Compound  System  Method  Remark  Mean bond length of Gd [Å]  Effective coordination number of Gd  Mean bond length of Al [Å]  Effective coordination number of Al
4H-structured GdAlO3  fully relaxed, space group P31c  r²SCAN+rVV10  not checked against measurements; the 4H hexagonal cell's phonons weren't tested  2.368  6.3  1.887  5.9